## AuCu3-type LuGa3
DFT (PBE) results
average DOS within approximately ±0.2 eV of the Fermi level: 0.381 states/eV per atom
average electron speed at the Fermi level: 8.024 10⁵ m/s
G_Hill: 37.41 GPa
isotropic Young's modulus in the Voigt–Reuss–Hill (VRH) scheme: 94.95 GPa
elastic tensor component C11: 117.0 GPa
elastic tensor component C12: 44.27 GPa

## BaSrRu2O6 (space group Imm2), (001) biaxial strain, ε_∥ = +2.4%, ε_⊥ = 0
DFT (PBE) results
average DOS within approximately ±0.2 eV of the Fermi level: 0.385 states/eV per atom
spin polarisation of the electronic states near the Fermi level: -50.01 %
maximum atom-resolved spin moment: 1.369 μB
energy relative to the unstrained structure: 15.24 meV/atom
mean in-plane normal stress in the tension-positive convention: 7.827 GPa

## AlBSb2 (space group P-3m1)
r2SCAN+rVV10 results
average DOS within approximately ±0.2 eV of the Fermi level: 0.366 states/eV per atom

## Nb2SSe3 (space group P3m1)
vdW-DF-cx results
average DOS within approximately ±0.2 eV of the Fermi level: 0.933 states/eV per atom

## MnCoFe6 (space group Pmm2), under 4 GPa pressure
DFT (PBEsol) results
average DOS within approximately ±0.2 eV of the Fermi level: 1.172 states/eV per atom

## NbWSi4 (space group C2/m), under uniaxial strain of +1.5% in the [010] direction, other dimensions fixed
rev-vdW-DF2 results
average DOS within approximately ±0.2 eV of the Fermi level: 0.259 states/eV per atom

## SrCu2As2 (space group I4/mmm)
revPBE results
average DOS within approximately ±0.2 eV of the Fermi level: 0.363 states/eV per atom

## Hf2Ti3N5 (space group C2/m), +2% biaxial strain in the (001) plane
DFT (LDA) results
remark: doubtful: the average over energy may be far from the value at the Fermi level itself, and can even change the other way
average DOS within approximately ±0.2 eV of the Fermi level: 0.416 states/eV per atom

## NiCu5 (space group C2/m), (001) biaxial strain, ε = -1%
DFT (LDA) results
average DOS within approximately ±0.2 eV of the Fermi level: 0.391 states/eV per atom
energy relative to the unstrained structure: 2.811 meV/atom
mean in-plane normal stress in the tension-positive convention: -3.974 GPa

## B1 NbC
DFT (r2SCAN) results
average DOS within approximately ±0.2 eV of the Fermi level: 0.356 states/eV per atom
average electron speed at the Fermi level: 8.419 10⁵ m/s

## AuAgSn2 (space group P-3m1)
DFT (PBEsol) results
average DOS within approximately ±0.2 eV of the Fermi level: 0.345 states/eV per atom
average electron speed at the Fermi level: 10.92 10⁵ m/s

## NaW2O6 (space group Fm-3m)
DFT (r2SCAN) results
average DOS within approximately ±0.2 eV of the Fermi level: 0.145 states/eV per atom

## Ni2MnSi (space group Fm-3m)
revPBE results
average DOS within approximately ±0.2 eV of the Fermi level: 0.645 states/eV per atom
average electron speed at the Fermi level: 4.193 10⁵ m/s
spin polarisation of the electronic states near the Fermi level: -25.93 %
maximum atom-resolved spin moment: 3.361 μB

## Bi3Sb2Te5 (space group R-3m), under 3 GPa pressure
DFT (PBE) results
average DOS within approximately ±0.2 eV of the Fermi level: 0.520 states/eV per atom

## Co4SiGe3 (space group Cm)
DFT (PBE) results
average DOS within approximately ±0.2 eV of the Fermi level: 0.530 states/eV per atom

## C15 CaNi2 (space group Fd-3m), under 1.5 GPa pressure
optB88-vdW results
average DOS within approximately ±0.2 eV of the Fermi level: 0.893 states/eV per atom

## CuBiSe2 (space group R3m)
DFT (PBE) results
average DOS within approximately ±0.2 eV of the Fermi level: 0.331 states/eV per atom
average electron speed at the Fermi level: 3.204 10⁵ m/s

## BaAlSi (space group P-6m2), (0001) biaxial strain, ε = -0.5%
DFT (PBEsol) results
average DOS within approximately ±0.2 eV of the Fermi level: 0.570 states/eV per atom
average electron speed at the Fermi level: 4.266 10⁵ m/s
energy relative to the unstrained structure: 0.661 meV/atom
mean in-plane normal stress in the tension-positive convention: -0.730 GPa

## L12 Ni3Pt (space group Pm-3m)
PW91 results
average DOS within approximately ±0.2 eV of the Fermi level: 1.609 states/eV per atom
spin polarisation of the electronic states near the Fermi level: -70.29 %
maximum atom-resolved spin moment: 0.759 μB

## Pb2HfNbO6 (space group P4/mmm)
DFT (LDA) results
average DOS within approximately ±0.2 eV of the Fermi level: 0.355 states/eV per atom

## rock-salt InAs (space group Fm-3m)
DFT (PBE) results
average DOS within approximately ±0.2 eV of the Fermi level: 0.606 states/eV per atom
average electron speed at the Fermi level: 8.131 10⁵ m/s
energy relative to wurtzite: 181.0 meV/atom

## TiW4Ru5 (space group P4/mmm), (001) biaxial strain, ε = +0.8%
DFT (LDA) results
average DOS within approximately ±0.2 eV of the Fermi level: 0.861 states/eV per atom

## Sr2PtPd3As4 (space group Cm), +2.4% biaxial strain in the (001) plane
DFT (PBE) results
average DOS within approximately ±0.2 eV of the Fermi level: 0.441 states/eV per atom
energy relative to the unstrained structure: 10.07 meV/atom
mean in-plane normal stress in the tension-positive convention: 3.126 GPa

## Sn4S2SeTe (space group Pm), lattice parameters set to Ge4S2SeTe values
rev-vdW-DF2 results
remark: doubtful
average DOS within approximately ±0.2 eV of the Fermi level: 0.064 states/eV per atom

## Hf2SC (space group P6_3/mmc), lattice parameters set to Nb2SC values
DFT (PBE) results
average DOS within approximately ±0.2 eV of the Fermi level: 0.160 states/eV per atom

## V2RuFe (space group P4/mmm), +0.8% biaxial strain in the (100) plane
DFT (PBEsol) results
average DOS within approximately ±0.2 eV of the Fermi level: 1.220 states/eV per atom
spin polarisation of the electronic states near the Fermi level: 44.54 %
maximum atom-resolved spin moment: 1.305 μB
energy relative to the unstrained structure: 1.418 meV/atom
mean in-plane normal stress in the tension-positive convention: 2.687 GPa

## NiCoSi2 (space group P4/mmm)
DFT (PBE) results
average DOS within approximately ±0.2 eV of the Fermi level: 0.569 states/eV per atom
average electron speed at the Fermi level: 4.024 10⁵ m/s

## ScTiC2 (space group R-3m), -2% axial strain in the [0001] direction
DFT (PBE) results
average DOS within approximately ±0.2 eV of the Fermi level: 0.454 states/eV per atom
average electron speed at the Fermi level: 5.540 10⁵ m/s
energy relative to the unstrained structure: 3.582 meV/atom
longitudinal stress in uniaxial tension (+) or compression (−): -5.003 GPa

## Ga (space group Fm-3m)
DFT (LDA) results
average DOS within approximately ±0.2 eV of the Fermi level: 0.422 states/eV per atom

## Ni2PtPd (space group I4/mmm)
r2SCAN+rVV10 results
average DOS within approximately ±0.2 eV of the Fermi level: 1.168 states/eV per atom
average electron speed at the Fermi level: 3.046 10⁵ m/s
spin polarisation of the electronic states near the Fermi level: -70.78 %
maximum atom-resolved spin moment: 0.929 μB

## BaSrAl7Ge (space group P4mm)
DFT (PBE) results
average DOS within approximately ±0.2 eV of the Fermi level: 0.343 states/eV per atom

## Ni6CSi2 (space group P-62m)
RPBE results
average DOS within approximately ±0.2 eV of the Fermi level: 0.290 states/eV per atom